Calculated properties

[HSE06 hybrid DFT] AlO₃V(100) surface [P2₁/m], 9.8 Å slab (remark: not the ground state): average nearest-neighbor distance ⟨dNN⟩ = 1.817 Å, extent of the slab's atomic coordinates along the surface normal = 9.025 Å, minimum interatomic distance = 1.723 Å
[HSE06 hybrid DFT] O₆PtRa₂Sr(110) surface [Fm-3m], 9.1 Å slab: electron work function = 5.03 eV
[r2SCAN meta-GGA] Ba₃O₇Sn₂ [Cmmm], O-site Cl (site 4 of 4), 1/14 substitution: unit cell dimension a = 4.156 Å, unit-cell edge length c = 4.135 Å, d_avg (doped site to nearest atom) = 3.371 Å, volume change per atom = 15.65 %
[vdW-DF3-opt2] La₆P₂S₃Si [C2/m], neutral vacancy on the S sublattice (site 2 of 2), 36-site supercell: N(E) within ~0.4 eV of EF = 0.424 states/eV per atom
[HSE06 hybrid DFT] Ca₂CuPd₂ [C2/m], Pd-site Pt, 1/12 substitution: energy of substitution = -0.42 eV
[r2SCAN meta-GGA] Sn2Ge9Si5 [Cm]: N(E) within ~0.4 eV of EF = 0.067 states/eV per atom
[HISS] Pd₃RuSc₄(110) surface [P4/mmm], 9.1 Å slab: electron work function = 3.81 eV
[GGA-PBEsol] Cl₆Cs₂Sn(10-10) surface [P-3m1], 12.5 Å slab: ionization potential = 6.31 eV
[GGA-PBEsol] Ir₃La₂MnP₄ [P-4m2], Mn-site Ti, 1/4 substitution: N(E) within ~0.4 eV of EF = 0.509 states/eV per atom, spin polarization around the Fermi energy = -8.45 %, M_tot per cell = 8.672 μB, largest single-site spin moment (m_max) = 2.725 μB
[GGA-PBEsol] Ta4Nb3C7 [R-3m]: N(E) within ~0.4 eV of EF = 0.335 states/eV per atom, VRH shear modulus G = 224.6 GPa, Young's modulus (Voigt–Reuss–Hill average) = 550.2 GPa, single-crystal elastic constant C11 = 617.1 GPa, single-crystal elastic constant C12 = 170.7 GPa, single-crystal elastic constant C13 = 213.9 GPa
[r2SCAN meta-GGA] Co₈NbTi₃ [Cm], Ti-site Ag (next to 12 Co and 4 Ti), 1/9 substitution: energy of substitution = 1.72 eV
[HSE06+D3(BJ)] Hf₂PSe₂ [R-3m], 2D sheet, layer number N = 1: computed bandgap energy = 0.00 eV